DFT (r2SCAN) run on monoclinic HfO2 (P21/c), Sr on Hf's site next to interstitial H, charge -1, C1 symmetry, local vibrational mode: the highest of 2, mainly a stretch of O-H finished: mode kinetic energy fraction on the defect H = 0.94, fraction of the mode's kinetic energy on one O atom 0.97 Å from the defect H atom = 0.06
DFT (r2SCAN) run on β-gallia, C at the O position (C_O), charge +4, at a 4-fold site of Ga and a 3-fold site of O, C1 symmetry, local vibrational mode: the 2nd highest of 3 found about its light atoms (remark: further local modes may be missing) finished: mode kinetic energy fraction on the defect C = 0.73, fraction of the mode's kinetic energy on one O atom 1.30 Å from the defect C atom = 0.15, fraction of the mode's kinetic energy on one O atom 1.29 Å from the defect C atom = 0.07, fraction of the mode's kinetic energy on one O atom 1.28 Å from the defect C atom = 0.03
DFT (r2SCAN) run on diamond cubic silicon (Fd-3m, cubic), Al–O complex (Al_Si–O_i), charge -1, C1 but nearly Cs symmetry, local vibrational mode: the highest of 2, an asymmetric Si-O-Al stretch finished: mode kinetic energy fraction on the defect O = 0.78, squared amplitude of the normalized mass-weighted eigenvector on a Si atom 1.59 Å from the defect O = 0.16, mode kinetic energy fraction on the defect Al = 0.06, displacement angle θ relative to ⟨111⟩ (defect O) = 2 degrees
DFT (r2SCAN) run on cubic boron arsenide (F-43m, cubic), H–H complex (H_i–H_i), charge 0, C3v symmetry, local vibrational mode: the highest of 6, mainly a stretch of B-H (remark: the cell may be too small) finished: fraction of the mode's kinetic energy on the defect H atom nearest to B = 0.93, squared amplitude of the normalized mass-weighted eigenvector on a B atom 1.18 Å from the defect H = 0.07, angle of the vibration direction to a ⟨111⟩ axis for the defect's hydrogen atom nearest to boron = 0 degrees
DFT (r2SCAN) run on 4H-silicon carbide, Cl–H complex (Cl_C–H_i), 4H polytype, charge -1, C1 but nearly Cs symmetry, local vibrational mode: the 3rd highest of 3 finished: mode kinetic energy fraction on the defect H = 0.94, inclination to the c axis of the motion of the hydrogen atom in the defect = 90 degrees
DFT (r2SCAN) run on HfZrO4 (Pc), vacancy of Zr next to interstitial H, polar orthorhombic phase, Hf and Zr in alternate (001) planes, charge -1, C1 symmetry, local vibrational mode: the highest of 3, mainly a stretch of O-H finished: mode kinetic energy fraction on the defect H = 0.94, fraction of the mode's kinetic energy on one O atom 0.98 Å from the defect H atom = 0.06
DFT (r2SCAN) run on cubic indium sesquioxide, H–O complex (H_i–O_i), charge -1, C3 symmetry, local vibrational mode: the 2nd highest of 5, a bend or wag of H across its bond to O, 2-fold degenerate finished: mode kinetic energy fraction on the defect H = 0.94, mode kinetic energy fraction on the defect O = 0.03
DFT (r2SCAN) run on α-aluminium oxide, N–vacancy complex (N_O–V_Al), charge +4, C1 symmetry, local vibrational mode: the 2nd highest of 3, mainly a stretch of O-N finished: mode kinetic energy fraction on the defect N = 0.65, fraction of the mode's kinetic energy on one O atom 1.28 Å from the defect N atom = 0.23, fraction of the mode's kinetic energy on one O atom 1.20 Å from the defect N atom = 0.06, fraction of the mode's kinetic energy on one O atom 1.33 Å from the defect N atom = 0.02, inclination to the c axis of the motion of the nitrogen atom in the defect = 39 degrees
DFT (r2SCAN) run on α-quartz silicon dioxide, C–Mg complex (C_Si–Mg_Si), charge -2, C1 symmetry, local vibrational mode: the 2nd highest of 4, mostly of atoms other than the defect's C, in a phonon gap finished: squared amplitude of the normalized mass-weighted eigenvector on a nearby Si atom (3rd largest value among 3 such atoms) = 0.04, fraction of the mode's kinetic energy on one O atom 1.27 Å from the defect C atom = 0.02
DFT (r2SCAN) run on HfSiO4 (I41/amd), interstitial H, charge +1, C1 symmetry, local vibrational mode: the 4th highest of 4, mostly of atoms other than the defect's H, in a phonon gap finished: fraction of the mode's kinetic energy on one O atom 1.00 Å from the defect H atom = 0.56, kinetic energy fraction of the mode localized on a Si atom near the defect = 0.27, mode kinetic energy fraction on the defect H = 0.07
DFT (r2SCAN) run on InGaZnO4 (P2/m), Si on Ga's site next to Si on Ga's site, Ga and Zn ordered in rows, charge +2, Ci but nearly C2h symmetry, local vibrational mode: the 3rd highest of 8 finished: mode kinetic energy fraction on one of the two defect Si atoms = 0.23, fraction of the mode's kinetic energy on the other of the two defect Si atoms = 0.21, kinetic energy distribution (KED) fraction for the most strongly contributing of 4 O atoms located 1.66 Å from the defect Si = 0.14, proportion of the vibrational mode's kinetic energy carried by an O neighbour 1.66 Å away from the Si of the defect (2nd greatest share of 4 such neighbours) = 0.13, kinetic energy distribution (KED) fraction for the 3rd most contributing of 4 O atoms located 1.66 Å from the defect Si = 0.12, 4th largest fractional contribution to the kinetic energy of the mode among the 4 oxygen atoms 1.66 Å from the defect's silicon atom = 0.11
DFT (r2SCAN) run on zinc blende ZnSe (F-43m, cubic), Al at the Zn position (Al_Zn), charge +1, Td symmetry, local vibrational mode: the only one, 3-fold degenerate finished: mode kinetic energy fraction on the defect Al = 0.82, fraction of the mode's kinetic energy on a Se atom 2.41 Å from the defect's Al atom (largest fraction among 4 such atoms) = 0.04, fraction of the mode's kinetic energy on a Se atom 2.41 Å from the defect's Al atom (2nd largest fraction among 4 such atoms) = 0.04, fraction of the mode's kinetic energy on a Se atom 2.41 Å from the defect's Al atom (3rd largest fraction among 4 such atoms) = 0.04, fraction of the mode's kinetic energy on a Se atom 2.41 Å from the defect's Al atom (4th largest fraction among 4 such atoms) = 0.04
DFT (r2SCAN) run on monoclinic zirconium oxide (P21/c, monoclinic), C at an interstitial site (C_i), charge +4, C1 symmetry, local vibrational mode: the 4th highest of 4 (remark: the structure may be metastable in r2SCAN; may lie within the host's longitudinal optical band) finished: mode kinetic energy fraction on the defect C = 0.70, fraction of the mode's kinetic energy on an O atom 1.28 Å from the defect's C (larger fraction of 2 such atoms) = 0.09, fraction of the mode's kinetic energy on one O atom 1.29 Å from the defect C atom = 0.09, fraction of the mode's kinetic energy on an O atom 1.28 Å from the defect's C (smaller fraction of 2 such atoms) = 0.08
DFT (r2SCAN) run on molybdenite (molybdenum(IV) sulfide) (P63/mmc, hexagonal), H–H complex (H_i–H_i), 2H polytype, at the measured lattice, charge 0, Ci symmetry, local vibrational mode: the highest of 4, mainly a stretch of H-H finished: mode kinetic energy fraction on one of the two defect H atoms = 0.50, fraction of the mode's kinetic energy on the other of the two defect H atoms = 0.50, polar angle θ of the displacement relative to c (other H of the two in the defect) = 85 degrees
DFT (r2SCAN) run on zinc-blende SiGe (F-43m), B on Ge's site next to interstitial H, an ordered alloy, charge 0, C3v symmetry, local vibrational mode: the 5th highest of 6, 2-fold degenerate, in a phonon gap finished: mode kinetic energy fraction on the defect H = 0.03
DFT (r2SCAN) run on hexagonal lanthanum(III) oxide, H–H complex (H_i–H_i), charge +2, at a 4-fold site of O, C1 but nearly Cs symmetry, local vibrational mode: the 3rd highest of 6, a bend or wag of H across its bond to O finished: mode kinetic energy fraction on one of the two defect H atoms = 0.92, fraction of the mode's kinetic energy on the other of the two defect H atoms = 0.06, polar angle θ of the displacement relative to c (one H of the two in the defect) = 82 degrees